Calculated properties

[r2SCAN] K2AgIrH6 (P-3m1): formation energy = -0.3 eV/atom